Relaxed structures from a DFT study of the gas-phase ligand exchange Sn(CH3)4 + BH3 → SnH(CH3)3 + BH2CH3

They can include metastable forms and fragments. Learned potentials proposed many of the starting structures.

The products' complex (1 B, 4 C, 15 H and 1 Sn atoms, singlet), relaxed in ωB97X-D3(BJ):
21
pbc="F F F"
Sn 0.628 0.405 0.126
C 1.079 2.004 -1.187
H 1.181 1.633 -2.216
H 2.01 2.506 -0.885
H 0.258 2.736 -1.161
C -2.302 -1.565 -0.213
H -1.526 -2.304 0.05
H -2.846 -1.979 -1.079
H -3.018 -1.531 0.624
C 1.027 0.953 2.152
H 0.677 0.17 2.839
H 2.11 1.088 2.299
H 0.52 1.896 2.405
C 1.5 -1.478 -0.299
H 1.03 -2.256 0.318
H 1.355 -1.732 -1.358
H 2.577 -1.455 -0.074
B -1.713 -0.115 -0.579
H -0.868 -0.146 -1.477
H -2.469 0.8 -0.819
H -1.209 0.369 0.535
